DFT results

Formula	Space group	System	Theory	Remark	Result
HfMoSi	Pnma	-	LAK	-	mean density of states in a window of roughly ±0.4 eV centred on E$_F$ 0.374 states/eV per atom
Ta3WS8	Imm2	-	PBE+D3(BJ)	-	mean density of states in a window of roughly ±0.4 eV centred on E$_F$ 0.504 states/eV per atom
TaNb5P6	Imm2	+2.4% biaxial strain in the (010) plane, other dimensions held	LDA	-	mean density of states in a window of roughly ±0.4 eV centred on E$_F$ 0.296 states/eV per atom
tetragonal Ga$_3$Co	P4$_2$/mnm	-1% axial strain in the [001] direction	LDA	doubtful: the average over energy may be far from the value at the Fermi level itself, and can even change the other way	mean density of states in a window of roughly ±0.4 eV centred on E$_F$ 0.334 states/eV per atom
cubic PtS$_2$	Pa$\bar{3}$	-	GFN1-xTB (tight binding)	-	mean density of states in a window of roughly ±0.4 eV centred on E$_F$ 0.537 states/eV per atom; relative total energy (P63mc phase taken as zero) -214.3 meV/atom
orthorhombic AlBAs$_2$	Amm2	-	PBE+D3(BJ)	-	mean density of states in a window of roughly ±0.4 eV centred on E$_F$ 0.107 states/eV per atom
rhombohedral Re$_3$MoS$_4$Te$_4$	R3m	(0001) biaxial strain, ε = +3%	r2SCAN	-	mean density of states in a window of roughly ±0.4 eV centred on E$_F$ 0.264 states/eV per atom
rhombohedral MoW$_2$N$_3$	R3	(0001) biaxial strain, ε = +1.6%	PBEsol	-	mean density of states in a window of roughly ±0.4 eV centred on E$_F$ 0.680 states/eV per atom; strain energy 6.169 meV/atom; mean biaxial stress (tension positive) 5.637 GPa
WNbSe2Te2	P3m1	-	rev-vdW-DF2	doubtful	mean density of states in a window of roughly ±0.4 eV centred on E$_F$ 0.489 states/eV per atom
orthorhombic SnInCuO$_4$	Pmc2$_1$	-	LDA+U	-	mean density of states in a window of roughly ±0.4 eV centred on E$_F$ 0.143 states/eV per atom
trigonal Mo$_2$TaN$_3$	P$\bar{3}$m1	(10$\bar{1}$0)-plane biaxial strain: +1.5%, cell clamped out of plane	PBE	-	mean density of states in a window of roughly ±0.4 eV centred on E$_F$ 0.431 states/eV per atom
tetragonal PdCo$_2$Ru	P4/mmm	-	PBE	doubtful	mean density of states in a window of roughly ±0.4 eV centred on E$_F$ 1.495 states/eV per atom; maximum atom-resolved spin moment 1.401 Bohr magnetons